Q: What does HSE06 give for Au on Si's site next to Se on Si's site in diamond cubic Si (Fd-3m) (charge +1, spin 1, about C3v symmetry, nucleus: Si with 4 Si at 2.35 to 2.36 Å, 5.92 Å from the atom with the most spin, mean of 6 alike) (remark: the ground state is unsure; the isotropic part lacks core polarization)?
A: The A$_{iso}$(²⁹Si) is -10.9 MHz and the anisotropic part b of the silicon-29 hyperfine interaction (where A∥ = a + 2b) is -2.34 MHz.

Q: What does r2SCAN on HSE06 geometries give for the $\mathrm{P_{Si}}$-$\mathrm{Cl_{C}}$ complex in 4H-silicon carbide (4H polytype, charge +1, spin 1/2, on the hexagonal site of C and the hexagonal site of Si, about Cs symmetry, nucleus: Si with 3 C at 1.83 Å and 1 Cl at 2.46 Å, with the most spin) (remark: the isotropic part lacks core polarization)?
A: The A$_{iso}$(²⁹Si) is -117 MHz and the anisotropic part b of the silicon-29 hyperfine interaction (where A∥ = a + 2b) is -42.5 MHz.

Q: What does HSE06 give for the $\mathrm{V_{O}}$-$\mathrm{Al_{Si}}$ complex in hafnium silicate (HfSiO$_{4}$) (I4$_{1}$/amd) (charge 0, spin 1/2, about Cs symmetry, nucleus: Si with 4 O at 1.63 to 1.65 Å, 5.46 Å from the atom with the most spin) (remark: the isotropic part lacks core polarization)?
A: The A$_{iso}$(²⁹Si) is -17.6 MHz and the anisotropic part b of the silicon-29 hyperfine interaction (where A∥ = a + 2b) is -0.70 MHz.

Q: What does r2SCAN on HSE06 geometries give for vanadium (V, which isn't a vacancy) on Si's site in Si2N2O (Cmc21) (charge -1, spin 1, about C1 symmetry, nucleus: Si with 1 O at 1.63 Å and 3 N at 1.67 to 1.74 Å, 3.0 Å from the atom with the most spin) (remark: the isotropic part lacks core polarization)?
A: The A$_{iso}$(²⁹Si) is -12.8 MHz and the anisotropic part b of the silicon-29 hyperfine interaction (where A∥ = a + 2b) is -0.82 MHz.

Task: estimate the DD-PBE0 on HSE06 geometries result for a $\mathrm{Ag_{i}}$ center in beta-silicon nitride (charge -2, spin 1/2, about Cs symmetry, nucleus: Si with 4 N at 1.67 to 1.74 Å, 5.55 Å from the atom with the most spin) (remark: this charge is never the stable one; the isotropic part lacks core polarization).
Answer: A$_{iso}$(²⁹Si) -13.2 MHz and anisotropic part b of the silicon-29 hyperfine interaction (where A∥ = a + 2b) -0.81 MHz

Task: estimate the r2SCAN on HSE06 geometries result for a $\mathrm{V_{Zr}}$ center in zirconium silicate (ZrSiO$_{4}$) (I4$_{1}$/amd) (charge -1, spin 1/2, about C1 symmetry, nucleus: Si with 4 O at 1.58 to 1.66 Å, 3.25 Å from the atom with the most spin) (remark: this charge is never the stable one; the state is in doubt; the isotropic part lacks core polarization).
Answer: A$_{iso}$(²⁹Si) 2.02 MHz and anisotropic part b of the silicon-29 hyperfine interaction (where A∥ = a + 2b) -0.31 MHz